We ran rev-vdW-DF2 on the reaction Ir(cod)(Cp)* → Ir(cyclo[CCH2CH2CHCHCH2CH2CH])(Cp)* + H* on Ir(211) precovered with 7.7 CO per nm² (1.82 nm² cell, cod: 1,5-cyclooctadiene) (remark: this method missed its lab check on clean surfaces' barriers) and found that its activation barrier from the adsorbed reactant is 0.72 eV.